Computed values

the short-circuited Mo(110)/Pca2_1-Hf0.5Zr0.5O2(001)/Mo(110) heterostructure (8 cation planes thick, ordered alloy, bcc Mo strained to fit the film, abrupt single-domain model, polarization counted from cubic fluorite, with 1 O removed for each outermost cation at its top interface, polarized away from the top interface) was studied in TASK on r²SCAN+rVV10 geometries (remark: not checked against measurements), where its shift in the top-electrode electron injection barrier, referenced to the stoichiometric interface equals -0.28 eV. Within TASK on r²SCAN+rVV10 geometries, the short-circuited W(110)/Pca2_1-Hf0.5Zr0.5O2(001)/W(110) heterostructure (8 cation planes thick, ordered alloy, bcc W strained to fit the film, abrupt single-domain model, polarization counted from cubic fluorite, with Nb in place of all the outermost cations and 1/2 O added for each outermost cation at its top interface, polarized away from the top interface) (remark: not checked against measurements) is found to have a shift in the top-electrode electron injection barrier, referenced to the stoichiometric interface of 0.11 eV. Within RPBE on r²SCAN+rVV10 geometries, the short-circuited Ru(0001)/Pca2_1-Hf0.5Zr0.5O2(111)/Ru(0001) heterostructure (6 cation planes thick, ordered alloy, hcp Ru strained to fit the film, abrupt single-domain model, polarization counted from cubic fluorite, with 1/2 O removed and 1/2 F added for each outermost cation at its top interface, polarized toward the top interface) (remark: not checked against measurements) is found to have a shift in the top-electrode electron injection barrier, referenced to the stoichiometric interface of -0.13 eV.